With r²SCAN+rVV10, we obtain for AgMgBe₂AlTe₅ (P1) a formation enthalpy of -0.52 eV/atom.